DFT results

IrGeSe, (001)-cut slab, thickness: approx. 14 Å, indexing: ordered cell by DFT (PBEsol) -> a 6.100 angstrom, unit-cell parameter b 6.127 angstrom, average nearest-neighbor distance ⟨dNN⟩ 2.408 angstrom, vertical distance between the top and bottom atoms 12.77 angstrom
Ba2VO4 (barium vanadium oxide) (P21/c), O-site Se (site 3 of 4), substituted fraction x = 1/16 by r2SCAN meta-GGA -> a 6.088 angstrom, unit-cell parameter b 7.998 angstrom, cell parameter along the c axis 11.98 angstrom, mean separation between the doped site and its nearest neighbour (NN) 2.317 angstrom, atomic volume change ΔΩ/Ω0 5.542 %
ZrTiVN3 (P3m1), S substituting for N (next to 3 Ti and 3 V), 1 in 12 by r2SCAN meta-GGA -> a 3.108 angstrom, cell parameter along the c axis 7.597 angstrom, average of the 6 shortest interatomic distances from the doping site 2.398 angstrom, atomic volume change ΔΩ/Ω0 5.079 %
Cu2HgO4 (I41/a), Ag substituting for Hg, 1 in 4 by r2SCAN meta-GGA -> a 5.699 angstrom, cell parameter along the c axis 9.461 angstrom, average of the 8 shortest interatomic distances from the doping site 2.417 angstrom, atomic volume change ΔΩ/Ω0 -0.990 %